Crystal  Case  Theory  Remark  Result
MgZnO2 (Pmc21) with Ta on 6.25% of the Zn sites (1.3×10²¹ cm⁻³)  ordered alloy, periodic array of neutral dopants, at the undoped r2SCAN lattice, site symmetry m, no spin-orbit coupling  r²SCAN  not checked against measurements; another form is close in energy, and other methods may prefer it; its carriers are neither clearly free nor bound  calculated centre of gravity of the impurity band in the band gap above the top of the valence band 2.47 eV; calculated lower edge of the in-gap impurity band relative to the VBM 2.10 eV; calculated in-gap impurity band maximum above the valence band edge 2.54 eV; in-gap impurity band filling 100 %; dopant (Ta) contribution to the in-gap defect band 4 %; percentage of the dopant-induced band in the gap residing on the atoms next to tantalum 2 %
β-Ga2O3:P (C2/m) with [P] = 1.6×10²¹ cm⁻³ (4.17% of the Ga sites)  periodically repeated neutral dopants, site with 4 O neighbors and point symmetry m, r2SCAN lattice constants of the pristine host, no SOC  TASK on r2SCAN geometries  not checked against measurements; another form is close in energy, and other methods may prefer it  calculated centre of gravity of the impurity band in the band gap above the top of the valence band 2.85 eV; calculated lower edge of the in-gap impurity band relative to the VBM 2.63 eV; calculated in-gap impurity band maximum above the valence band edge 2.90 eV; in-gap impurity band filling 100 %; dopant (P) contribution to the in-gap defect band 35 %; percentage of the dopant-induced band in the gap residing on the atoms next to phosphorus 45 %
GaN (space group P63mc) with 1.39% As occupancy of the N sites (6.1×10²⁰ As atoms per cm³)  periodically repeated neutral dopants, lattice constants fixed at the undoped r2SCAN values, no SOC  TASK on r2SCAN geometries  not checked against measurements  calculated centre of gravity of the impurity band in the band gap above the top of the valence band 0.12 eV; calculated lower edge of the in-gap impurity band relative to the VBM 0.04 eV; calculated in-gap impurity band maximum above the valence band edge 0.23 eV; in-gap impurity band filling 100 %; dopant (As) contribution to the in-gap defect band 20 %; percentage of the dopant-induced band in the gap residing on the atoms next to arsenic 13 %
InGaZnO4 (R3m) with B on 11.1% of the Ga sites (1.4×10²¹ cm⁻³)  crystal with Ga and Zn in separate layers, periodic array of neutral dopants, at the undoped r2SCAN lattice, site symmetry m, no spin-orbit coupling  TASK on r2SCAN geometries  not checked against measurements; another form is close in energy, and other methods may prefer it; the valence band edge is ill-defined  calculated centre of gravity of the impurity band in the band gap above the top of the valence band 0.26 eV; calculated lower edge of the in-gap impurity band relative to the VBM 0.16 eV; calculated in-gap impurity band maximum above the valence band edge 0.35 eV; in-gap impurity band filling 100 %; dopant (B) contribution to the in-gap defect band 0.0 %; percentage of the dopant-induced band in the gap residing on the atoms next to boron 29 %